With PBE, we obtain for TaTiO4(010) surface (Cmmm) (6.8 Å thick) an average nearest-neighbor distance of 1.956 Å, a slab thickness between the outermost nuclei of 6.288 Å and a shortest interatomic distance d_min of 1.917 Å.
With PBEsol, we obtain for CoCuAl2(100) surface (Pmn21) (6.2 Å thick) an average nearest-neighbor distance of 2.432 Å, a slab thickness between the outermost nuclei of 4.398 Å and a shortest interatomic distance d_min of 2.333 Å.
Calculations on EuS(001) surface (Fm-3m) (11.4 Å thick) with PBEsol yield an average nearest-neighbor distance of 2.820 Å, a slab thickness between the outermost nuclei of 8.664 Å and a shortest interatomic distance d_min of 2.783 Å.
Calculations on the (11-20) surface of PtCoO2 (R-3m) (4.2 Å film) with PBEsol yield an average nearest-neighbor distance of 1.863 Å, a slab thickness between the outermost nuclei of 2.800 Å and a shortest interatomic distance d_min of 1.819 Å.